Calculations on Mn6Co5Ge in Cmmm, orthorhombic with r2SCAN yield a K0 of 104 GPa.
Calculations on Sr2Ir3O8 in R-3m with r2SCAN yield an area-weighted mean surface energy from the Wulff construction of 1.07 J/m2, an equilibrium morphology flatness of 1.377, an elongation of the crystal's equilibrium form of 1, a Wulff shape sphericity Ψ of 0.93 and an E_form (5 nm NP) of -1.473 eV per atom.
With HSE06, we obtain for Cs4KLiGa2F12 in R-3m a theoretical electronic band gap of 8.84 eV.
Calculations on ZrFe4Al8 in I4/mmm with r2SCAN yield a shear modulus of elasticity of 95 GPa and a Young modulus of 229 GPa.
With HSE06, we obtain for Cu2BeSnSe4 in I-4 a theoretical Eg^dir of 1.20 eV and a theoretical E_gap with SO coupling of 1.12 eV.
With HSE06, we obtain for SrAgAsO4 in Pnma a formation energy of -1.71 eV per atom.
With r2SCAN, we obtain for AlRuO4 in P2_1/c, monoclinic a K0 of 235 GPa.
Calculations on the ε-Fe5Al8(110) surface with r2SCAN (remark: on (110), N next to Al, H to Fe) yield a kinetic barrier to dissociation of surface-bound NH3 with the r2SCAN meta-GGA of 1.15 eV, a r2SCAN E_act for surface dissociation of NH3 (gas-phase initial state) of 0.40 eV, an energy of dissociatively adsorbed NH3 with adjacent fragments, using the r²SCAN functional of -1.23 eV and a transition-state (TS) energy for NH3 splitting at the r2SCAN level of 0.397 eV.
With r2SCAN, we obtain for Hf9W4Se in P6_3/mmc, hexagonal a shear modulus of elasticity of 64 GPa and a Young modulus of 167 GPa.
With HSE06, we obtain for BiAlO3 in Pcca, orthorhombic a theoretical Eg^dir of 3.56 eV and a calculated density of 7.05 g/cm3. Experiment gives BiAlO3 (perovskite, R3c) a density of 8.201 g/cm³ (from unit-cell volume).
With r2SCAN+rVV10, we obtain for the NdFeRu(001) surface in Imma, orthorhombic a γ_surf of 1.82 J/m2.
With r2SCAN, we obtain for MgIn2S4 in P4122 a magnetic moment of 0.00 Bohr magnetons per atom.
Calculations on the (101) surface of LaIr2Ge2 in P4/nmm with r2SCAN+rVV10 yield a work function Φ of 3.39 eV.
Calculations on Li2Ti4O7(OH) in Pc, monoclinic with r2SCAN (remark: the magnetic order is undecided) yield a magnetic moment of 0.00 Bohr magnetons per atom.
Calculations on Fe7Ga in P4/mmm, tetragonal with r2SCAN yield a calculated density of 8.05 g/cm3, a signed distance to the hull of all other phases (positive above) of 5 meV/atom, an atomization energy per atom of 4.50 eV per atom and a density of states at the Fermi level of 0.54 per eV per atom.
With r2SCAN+rVV10, we obtain for BiInS2 in P2_1/m, monoclinic an average volume per atom of 26.4 A^3/atom.
With r2SCAN+U, we obtain for Ruddlesden–Popper Sr2FeO3F an elongation of the crystal's equilibrium form of 1, an equilibrium morphology flatness of 1.495, an area-weighted mean surface energy from the Wulff construction of 0.75 J/m2 and an E_form (5 nm NP) of -2.821 eV per atom.
Calculations on the Pb18MnTiO22(112) surface in I4, tetragonal with r2SCAN+rVV10 yield a γ_surf of 0.55 J/m2.
Calculations on CaCTeO5 in Pbca, orthorhombic with r2SCAN yield a calculated density of 4.20 g/cm3, a signed distance to the hull of all other phases (positive above) of -16 meV/atom and an atomization energy per atom of 5.20 eV per atom. Measurements on it find a density of 4.171 g/cm³ (mroseite, X-ray density).
With r2SCAN, we obtain for Sr2GaRuO6 in C2/m, monoclinic a theoretical electronic band gap of 0.97 eV.
With HSE06, we obtain for Ba12NiRu3O28 in P1, triclinic a theoretical electronic band gap of 0.22 eV.
Calculations on NiAsO3 in P-31m, trigonal with r2SCAN+U yield an area-weighted mean surface energy from the Wulff construction of 0.76 J/m2, an area fraction of the dominant facet family in the Wulff shape of 43 %, an equilibrium morphology flatness of 1.178, an elongation of the crystal's equilibrium form of 1, a Wulff shape sphericity Ψ of 0.88 and an E_form (5 nm NP) of -1.225 eV per atom.
Calculations on SmAlO3 in Pnma, orthorhombic with HSE06 (remark: 4f levels left out) yield a theoretical electronic band gap of 6.19 eV.
Calculations on Co5O8 in F-43m, cubic with r2SCAN yield an average volume per atom of 9.7 A^3/atom.
Calculations on YCu4Al2 in I4/mmm, tetragonal with r2SCAN yield a shear modulus of elasticity of 59 GPa and a Young modulus of 153 GPa.
Calculations on Mn3Ni in P63/mmc with r2SCAN yield a calculated density of 7.16 g/cm3, a signed distance to the hull of all other phases (positive above) of 23 meV/atom, an atomization energy per atom of 3.71 eV per atom and a density of states at the Fermi level of 0.43 per eV per atom.
Calculations on the CaPt3(221) surface in Pm-3m, cubic with r2SCAN yield a work function Φ of 3.78 eV.
With RPBE, we obtain for the (131) surface of La2Pd4Al3 in Cmce an OH adsorption energy (RPBE) of -1.67 eV.
Calculations on a neutral Al vacancy in Sr12Al14O33 in P1 with r2SCAN yield a ΔM_tot per vacancy of 1 μB.
Calculations on the LaBi3Te6(10-17) surface in R3m, rhombohedral with r2SCAN+rVV10 (remark: may be polar) yield a γ_surf of 0.53 J/m2.
Calculations on the HfTiZnN(010) surface in Cmcm, orthorhombic with r2SCAN yield a γ_surf of 1.73 J/m2.
With r2SCAN+rVV10, we obtain for alpha-Ga4GeO8 a calculated density of 5.69 g/cm3, a signed distance to the hull of all other phases (positive above) of 8 meV/atom and an atomization energy per atom of 5.08 eV per atom.